Simulation summary

r2SCAN+rVV10 predicts that the ligand transfer F* + HfCl4 → Cl* + HfFCl3, which hands Cl to a top Si atom (originally bonded to 3 O and 1 F) on α-cristobalite SiO2(101) with 4.9 F per nm² (1.63 nm² cell) (remark: not checked against measurements) has a reactant adsorption energy before reaction (negative means binding) of -0.45 eV, a reaction energy from the separated reactants to the separated products of 0.34 eV, a reaction energy from the separated reactants to the adsorbed products, before desorption of -0.17 eV and a product desorption energy of 0.51 eV.

rev-vdW-DF2//r2SCAN+rVV10 gives the ligand transfer F* + AlCl(CH3)2 → Cl* + AlF(CH3)2, which hands Cl to a top Si atom (originally bonded to 3 N and 1 F) on (0001) surface of β-Si₃N₄ covered with 6.0 F/nm² and 6.0 NH/nm² (1.50 nm² supercell) (remark: not checked against measurements) a reactant adsorption energy before reaction (negative means binding) of -0.75 eV and a reaction energy from the separated reactants to the separated products of 0.34 eV.

HSE06-D3(BJ)//r2SCAN+rVV10 with a CCSD(T) cluster correction gives the reaction SnH4(g) + H* → SnH3* + H2(g) (exchange with a surface group; the two bonds swap partners) at a surface Ge atom on hydrogen-covered germanium (001) 2×1 surface (2.56 nm² supercell) (remark: not checked against measurements) a reactant adsorption energy (negative if bound) of -0.35 eV, a reaction energy from separated reactants to separated products of -0.76 eV, a reaction energy from separated reactants to adsorbed products, before desorption of -0.78 eV and a desorption energy of the gaseous product of 0.02 eV.

RPBE//r2SCAN+rVV10 gives the etch step (*Si)2(*SiCl)SiCl + H2O(g) → (*Si)2SiCl(OH) + *SiHCl (H2O breaking the Si-Si dimer bond) on Si(100)(2×1) with two Cl atoms per dimer (one on each Si) (cell area 1.18 nm²) (remark: not checked against measurements) an E_ads of the reactant (negative if bound) of 0.30 eV.

rev-vdW-DF2//r2SCAN+rVV10 gives the reaction O-H* + TiCp(NMe2)3 → O-Ti(C5H5)(NMe2)2* + HNMe2 (first ligand exchange) on hydroxylated α-Al2O3(0001), with 15.3 bridging OH per nm² (1.37 nm² cell) (remark: not checked against measurements) an E_ads before reaction (negative = bound) of -0.89 eV, a ΔE_rxn (separated reactants → separated products, best site found) of -0.29 eV and a reaction energy from isolated reactants to adsorbed products (before desorption) of 0.47 eV.

ωB97M-V//r2SCAN+rVV10 gives the reaction Sn(NMe2)4 → Sn(NMe2)3* + NMe2* (dissociative adsorption) on m-HfO₂(1̄11) (clean) (1.31 nm² supercell) (remark: not checked against measurements) a reactant adsorption energy (negative if bound) of -3.61 eV, an overall reaction energy, from the separated reactants to the product of -3.10 eV and an energy change from the separated reactants to the product, at the best site located of -3.84 eV.